Compound	Space group	Functional	Result
Bi1 S5 Sb1 Sr2	Cmc21, orthorhombic	r2SCAN shifted to the HSE06 gap+SOC	calculated onset above band gap 0.81 eV; onset of direct absorption at 10 per μm 1.51 eV; direct absorption at 589 nm 14 per μm; efficiency of an ideal solar cell 0.5 μm thick by direct absorption 2.2 %
Ba1 Pt1 Sb2	Cmcm, orthorhombic	r2SCAN+rVV10	unscreened plasma energy of free electrons 3.86 eV; least unscreened plasma energy over polarisations 2.29 eV; lowest plasmon 11.48 eV; sunlight absorbed by an opaque piece 47 %; daylight through a 10 nm film 32 %; width of hyperbolic range 0.09 eV